With GGA-PBEsol, we obtain for Mn2FePtNi12 (Pmmm) (+2% equibiaxial strain in (010), other strain components zero) an average nearest-neighbor distance ⟨d_NN⟩ of 2.500 Å, a min. Fe–1NN distance of 2.475 Å and a longest Fe–X distance (X = first-shell neighbor) of 2.537 Å.

With GGA-PBE, we obtain for SiGeO4 (Cmmm) a lowest Γ-point phonon frequency excluding acoustic modes (imaginary reported as negative) of 184.9 cm-1.

Calculations on CsNbO3 (Amm2) with r²SCAN yield a direction-averaged hole mass m_h (harmonic mean) of 2.687 mₑ.

With r²SCAN, we obtain for GaN (P-6m2) a mean density of states in a window of roughly ±0.2 eV centred on E_F of 0.197 states/eV per atom, an average Fermi velocity of 5.032 10⁵ m/s and an energy difference ΔE with respect to the wurtzite phase of 954.6 meV/atom.